Simulation summary

1. TiSiO₄ in F4̄3m, -1.5% isotropic strain within the (001) plane: r²SCAN crystal density 1.903 g/cm³, average distance from each atom to its closest neighbor 1.645 Å, shortest Ti–X distance (X in the first shell) 1.796 Å, longest Ti bond length in the first coordination shell 1.796 Å, lattice strain Δd/d0 of the (001) planes 2.226 %
2. CoNiAgIr in Pmm2: HSE frequency of the lowest Γ-point optical mode (negative values denote imaginary frequencies) -65.73 cm⁻¹
3. RbK₄AgO₂Te in P4/mmm: AM05 electron band mass 0.54 mₑ
4. CaZn₂PCl₃ in Pm, constrained to the CaZn₂PBr₃ lattice: PET-OMAD-S+D3(BJ) (machine-learned potential) (remark: without LO-TO splitting) highest Γ-point phonon frequency 364 cm⁻¹
5. TiWIrAl₃ in Amm2: PBEsol+DMFT calculated bandgap energy 0.00 eV
6. Nb₄Mo₃Ir in Pmmm: GGA-PBEsol near-Fermi-level density of states (DOS, window half-width ≈ 0.2 eV) 0.599 states/eV per atom, G_Hill 94.13 GPa, Hill-averaged Young's modulus 250.2 GPa, ν (Hill average) 0.329, isotropic aggregate VP 5.813 km s⁻¹, isotropic aggregate VS 2.935 km s⁻¹
7. SrCu2SiS3Se in P1, +1.6% biaxial strain in the (001) plane, other dimensions held: HSE calculated direct band gap 2.680 eV
8. V2CSe2 in R-3m, on the lattice of Nb2CSe2: rVV10 frequency of the lowest Γ-point optical mode (negative values denote imaginary frequencies) 90.20 cm⁻¹
9. YCd₂SbO₆ in R3: HSE calculated bandgap energy 3.54 eV
10. WS₂ in P6₃/mmc, constrained to the WSe₂ lattice: vdW-DF-cx calculated bandgap energy 0.57 eV; vs expt.: unstrained WS2 (2H, P63/mmc): band gap 1.35 eV (bulk)
11. BeMg₃Se₄ in I4̄2m: GGA-PBEsol cell volume per atom 23.5 Å³ per atom
12. Cs2MoOF5 in I4mm, -2.4% biaxial strain in the (001) plane: PBEsol0 net magnetic moment μ 0.11 μB per atom